With HSE06 on r2SCAN geometries, we obtain for tungsten-doped Ga₂O₃ in the α (R-3c) phase (W on 6.25% of Ga sites, 2.6×10²¹ W atoms per cm³) (periodic array of neutral dopants, at the undoped r2SCAN lattice, no spin-orbit coupling) (remark: not checked against measurements) an atom-projected weight of W at the conduction band edge E_C of 1.4 % and a spin splitting at the bottom of the conduction band (E_minority − E_majority) of 0.065 eV.
With r2SCAN, we obtain for anatase TiO₂ (I41/amd) with W/(W+Ti) = 6.25% (1.8×10²¹ cm⁻³) (periodic array of neutral dopants, at the undoped r2SCAN lattice, no spin-orbit coupling) (remark: not checked against measurements) an atom-projected weight of W at the conduction band edge E_C of 18 % and a spin splitting at the bottom of the conduction band (E_minority − E_majority) of 0.312 eV.